Calculated properties

| compound | space group | method | remark | bulk modulus [GPa] |
|---|---|---|---|---|
| MgCd2ZnS4 | P-42m, #111 | PET-OMat-S+D3(BJ) (machine-learned potential) | - | 62 |
| Zr3AgAu5Al3 | Imm2, #44 | EAM (force field) | - | 105 |
| LaEuPo2 | P4/mmm, #123 | HSE06 | - | 42 |
| Au3Ag2 | C2/m, #12 | EAM (force field) | - | 142 |
| ZnScGaSe3Te | P1, #1 | SevenNet-l3i5 (machine-learned potential) | - | 26 |
| Cs2KInBr3Cl | Pm | PBEsol | - | 15 |
| MgZnSn2As4 | I-4, #82 | PET-OMAD-S (machine-learned potential) | - | 53 |
| LaZn2Sb | P4/mmm | HSE06 | - | 53 |
| Be2Zn2SeS3 | Cm, #8 | PET-MAD-S 1.6+D3(BJ) (machine-learned potential) | - | 83 |
| LaHfIr2 | P4/mmm, #123 | PBEsol | - | 154 |
| Al2SbBi | P-4m2, #115 | PBEsol | - | 48 |
| Ga3B2As4Sb | Cm, #8 | PET-MAD-S 1.6 (machine-learned potential) | - | 80 |
| ScHfZnGa | P4mm | PBEsol | - | 104 |
| WAu4 | R-3m, #166 | PBEsol | - | 201 |
| InAl2P3 | Imm2, #44 | PET-OMAD-S (machine-learned potential) | - | 76 |
| Y2AlC | R-3m | PET-OMat-S (machine-learned potential) | - | 61 |
| Y2S2Te | P-3m1, #164 | PBEsol | - | 66 |
| CaLaPtCu | P3m1, #156 | PBEsol | - | 66 |
| ZnAsS | Pmn21, #31 | PBEsol | - | 73 |
| Hf8Co2MgAg | I4/mmm, #139 | PBEsol | - | 117 |
| Al2C3 | C2/m, #12 | PBEsol | doubtful: it relaxed to a cell whose proportions differ from the given one's by over 8% | 168 |
| ordered In0.8Al0.2As | I-4m2, #119 | PBEsol | - | 58 |
| YInSTe | R3m | PBEsol | - | 34 |
| Cu2CdGeS2Te2 | Fmm2, #42 | SevenNet-l3i5 (machine-learned potential) | - | 57 |
| Zr3FeZn2 | P4/mmm | PET-OMat-S (machine-learned potential) | - | 112 |
| NaCuSe | P63/mmc, #194 | PET-OMat-S (machine-learned potential) | - | 38 |
| In2ZnZrN4 | Pm | PBEsol | - | 139 |
| Ti2Pd2GeSi | R3m, #160 | PBEsol | - | 154 |
| YHfB4 | P6/mmm, #191 | HSE12 | - | 215 |
| Mg3Zn2Ag3 | P-62m | PBEsol | - | 63 |
| Al4PAsSb2 | P3m1 | PET-OMat-S (machine-learned potential) | - | 58 |
| TiIr2Au | P4/mmm, #123 | PET-OMAD-S (machine-learned potential) | - | 256 |